{"formula": "6H-SiC", "sg": "P63mc", "case": "+1.6% biaxial strain in the (0001) plane", "xc": "DFT-r2SCAN", "calculated E_g (direct) [eV]": 3.548, "lab value": "unstrained SiC (cubic, F-43m): smallest direct gap 6.0 eV (300 K)"}
{"formula": "3R-MoSe2", "case": "-0.8% uniaxial strain along [0001]", "xc": "rev-vdW-DF2", "calculated E_g (direct) [eV]": 1.489, "lab value": "unstrained MoSe2 (P63/mmc): smallest direct gap 1.55 eV (single crystal, 300 K, A exciton transition energy, exciton binding not added, piezoreflectance)"}